| formula | space group | case | functional | remark | result |
|---|---|---|---|---|---|
| monoclinic hafnia | P2_1/c, monoclinic | selenium substituting for oxygen, charge -1, spin 1/2, on the O site with 3 Hf at a mean 2.08 Å, about C1 symmetry, nucleus: Hf with 7 O at 2.05 to 2.27 Å, 3.09 Å from the atom with the most spin | HSE | - | Voronoi spin population of the atom 0.172 electrons; s contribution to the site's PAW-sphere spin magnetisation 0.001 electrons; Np↑ − Np↓ in the atom's PAW sphere 0.003 electrons; d contribution to the site's PAW-sphere spin magnetisation 0.148 electrons |
| diamond cubic Si | Fd-3m | Au on Si's site next to interstitial Mn, charge -1, spin 5/2, about C3v symmetry, nucleus: Au with 4 Si at 2.33 to 2.43 Å and 1 Mn at 2.52 Å, part of the defect, 2.52 Å from the atom with the most spin | r2SCAN on HSE06 geometries | sensitive to the k-mesh | Voronoi spin population of the atom 0.055 electrons |
| 4H-silicon carbide | - | vanadium substituting for silicon adjacent to a vacancy on the silicon sublattice, 4H polytype, charge -1, spin 1, on the hexagonal site of Si and the quasi-cubic site of Si, about Cs symmetry, nucleus: V with 4 C at 1.77 to 2.01 Å, part of the defect, 3.1 Å from the atom with the most spin | PBEsol on HSE06 geometries | - | Voronoi spin population of the atom -0.018 electrons |